Computed values

- ScCr5 (C2/m), on the lattice of ScMo5: DFT-PBEsol (remark: doubtful) net spin moment 0.31 Bohr magnetons per atom
- Ga₇N₃As₄ (R3m, #160), at a pressure of 4 GPa: DFT-r2SCAN dilatation ΔV/V -3.853 %
- Sc₅Pt₄Li (P4/mmm, #123), biaxial ε∥ = -1.6%, (001) plane: PET-OMAD-S (machine-learned potential) average volume per atom 17.6 A^3/atom
- MgLaYAl (P4₂/mmc, #131): optB88-vdW (remark: doubtful: it includes the strain energy of another functional's geometry) energy relative to the F4̄3m ordering 14.77 meV atom⁻¹